Calculated properties

r2SCAN on HSE06 geometries gives a complex of a Be-on-Ga substitution and a Fe-on-Ga substitution in GaN (charge -1, spin 5/2, about C1 symmetry, nucleus: Ga with 4 N at 1.94 to 1.96 Å, 3.21 Å from the atom with the most spin, mean of 2 alike) (remark: the isotropic part lacks core polarization; in a test radical the isotropic part was over 25% off the all-electron value) an isotropic ⁶⁹Ga hyperfine coupling a of 7.09 MHz and an axial ⁶⁹Ga hyperfine coupling b (A∥ = a + 2b) of 0.91 MHz.